{"compound": "a free-standing (100) film of 8 cation layers cut from tetragonal (P42/nmc) HfO2", "system": "indexed on a 3.6 × 3.6 × 5.2 Å cell, with 3 HF taken up on each face per 37 Å² cell", "method": "PBEsol on r2SCAN+rVV10 geometries", "remark": "not checked against measurements; it may have no barrier to the lower form; rough, as the bare film leaves this phase; only metastable", "reaction energy per HF taken up by the bare film (negative if exothermic) [eV]": -1.528}
{"compound": "free-standing (011) slab of polar orthorhombic (Pca21) ZrO2 with 12 cation layers", "system": "P_s along c, 1 × (OH⁻ on the + face, H⁺ on the − face) adsorbed per cell of area 38 Å²", "method": "one-shot HSE06 on r2SCAN+rVV10 orbitals and geometries", "remark": "not checked against measurements; rough, as the bare film leaves this phase", "reaction energy ΔE per +/− charge pair deposited on the surfaces of the adsorbate-free slab, with H2O as reactant (negative if downhill) [eV]": -0.881}